Calculated properties

zirconium molybdenum nitride (ZrMoN2) (space group R-3, No. 148), Nb(Zr) (site 2 of 2), site fraction 1/12 by optB88-vdW => DOS near EF (about ±0.4 eV) 0.336 states/eV per atom
Sr2AgGa3Ge4 (space group C222), Sb substituting for Ge (site 1 of 3), 1 in 12 by r2SCAN+D3(BJ) => DOS near EF (about ±0.4 eV) 0.289 states/eV per atom
cobalt gallium boride (Co21Ga2B6) (space group Fm-3m, No. 225) by HSE06 (remark: doubtful: the cells may be in different spin or electronic states, so their differences needn't come from the stated change) => DOS near EF (about ±0.4 eV) 0.290 states/eV per atom, spin polarization near the Fermi level -38.75 %, largest atomic spin magnetic moment 2.262 μB
BaAuZn2Ga (space group I4mm), neutral Au vacancy, 25-atom cell by r2SCAN => DOS near EF (about ±0.4 eV) 0.452 states/eV per atom
silver tin antimonide (AgSn4Sb5) (space group I4/mmm, No. 139) by SG4 => DOS near EF (about ±0.4 eV) 0.508 states/eV per atom
UPS (space group P4/nmm, No. 129) by r2SCAN => DOS near EF (about ±0.4 eV) 0.894 states/eV per atom, spin polarization near the Fermi level 73.69 %, largest atomic spin magnetic moment 2.207 μB [observed: ordered moment 1.6 μB (ZrSiS type, for U)]
La2Rh4AgSn3 intermetallic (space group C222, No. 21) by rev-vdW-DF2 => DOS near EF (about ±0.4 eV) 0.593 states/eV per atom
Ti3NbGe5Si3 (space group P2, No. 3), Bi(Ge) (next to 4 Ge, 1 Nb, 5 Si and 4 Ti), site fraction 1/15 by r2SCAN+SOC => DOS near EF (about ±0.4 eV) 0.313 states/eV per atom
La2Rh3Ge (space group R-3m), neutral Ge vacancy, 24-atom cell by r2SCAN+D3(BJ) => DOS near EF (about ±0.4 eV) 0.447 states/eV per atom
TiWCN (space group P3, No. 143) by r2SCAN => DOS near EF (about ±0.4 eV) 0.331 states/eV per atom
CaRuO3 (calcium ruthenium trioxide) (space group P6_322, No. 182), Na(Ca), site fraction 1/6 by TPSS => DOS near EF (about ±0.4 eV) 0.559 states/eV per atom
TaMo4 (space group I4/mmm), Mn substituting for Mo (8-fold site), 1 in 20 by HSE06 => DOS near EF (about ±0.4 eV) 0.387 states/eV per atom, spin polarization near the Fermi level 12.32 %, cell spin magnetic moment 2.369 μB, largest atomic spin magnetic moment 3.891 μB